With DFT-r2SCAN, we obtain for Sr2Ga3Si4 (I4/mmm) a volume per atom of 21.4 Å³/atom.